| Compound | Symmetry | Case | Theory | Remark | Result |
|---|---|---|---|---|---|
| MgZrZn2 | Fm-3m | (110) surface, 20.7 Å film | DFT-LDA | doubtful: it includes the strain energy of another functional's geometry | surface energy per unit area 1.45 J/m^2 |
| ScPtPdZn intermetallic | I-4m2 | (100)-oriented surface, 4.1 Å slab | r²SCAN | - | density of states within about 0.2 eV of the Fermi energy 0.429 states/eV per atom |
| (100) Hf2Nb2CN2 surface | Imm2 | 4.4 Å slab | r²SCAN | - | surface energy per unit area 1.77 J/m^2 |
| Zr3S2Se3Te | Cm | - | r²SCAN+D3(BJ) | - | atomic volume 25.9 A^3/atom |
| cesium lead chloride Cs2PbCl6 | P-3 | neutral chlorine vacancy defect (Vac_Cl), cell size N_atoms = 27 | revM11 | doubtful | computed width of the largest electronic gap close to EF 5.501 eV |
| (001) K2MoO2S2 surface | C2/c | 4.1 Å slab | r²SCAN+rVV10 | - | ionization energy 5.96 eV |
| MgAg2SnSe4 | I-42m | - | r²SCAN | - | conduction-band effective mass 0.10 mₑ |
| Ga3BNP3 | Amm2 | neutral gallium antisite on the boron site (Ga_B), 48 atoms per supercell, pure elements as reference | r²SCAN | - | E_f -0.04 eV |
| cesium rubidium iodide Cs2RbI3 | Immm | (100)-oriented surface, 5.3 Å slab | HSE12s | - | computed band gap 4.60 eV |
| rubidium molybdenum arsenide Rb2Mo3As3 | P-6m2 | neutral molybdenum vacancy defect (Vac_Mo) (site 2 of 2), 32 atoms per supercell, pure elements as reference | r²SCAN+rVV10 | doubtful: it includes the strain energy of another functional's geometry | E_f 2.07 eV |
| CdGa2SiO6 | P-3m1 | neutral Ga vacancy, 40-atom cell | BLYP+D3 | - | cell spin magnetic moment 3 μ_B; largest on-site spin moment 0.730 μ_B |
| (11-20) In5Te2Se2S surface | R3m | 6.2 Å slab | HSE | - | work function φ 4.53 eV |
| ThOs2 intermetallic | Fd-3m | - | r²SCAN | - | density of states within about 0.4 eV of the Fermi energy 0.899 states/eV per atom |
| uranium nickel phosphide UNi2P2 | I4/mmm | (100)-oriented surface, 7.4 Å slab | PBEsol+SOC | - | density of states within about 0.2 eV of the Fermi energy 1.492 states/eV per atom; largest on-site spin moment 2.076 μ_B; max. abs. orbital moment on a single atom 2.447 μ_B |
| silver indium telluride AgInTe2 | I-42d | iron-on-indium substitution (Fe_In), substituted fraction x = 1/10 | GGA-PBEsol | doubtful: the moment doesn't fit the electron count, so bands are partly filled on this k-mesh | cell spin magnetic moment 4.252 μ_B; largest on-site spin moment 3.191 μ_B |
| TaCuGaAl intermetallic | Pmmm | neutral gallium antisite on the copper site (Ga_Cu), cell size N_atoms = 32 | GGA-PBEsol | - | density of states within about 0.4 eV of the Fermi energy 0.285 states/eV per atom |